Simulation summary

* EuSnTeO6 (space group P312), at 600 K: r2SCAN median free path (heat carriers) 14 nm, median speed (heat carriers) 2.6 km/s, median lifetime (heat carriers) 5.8 ps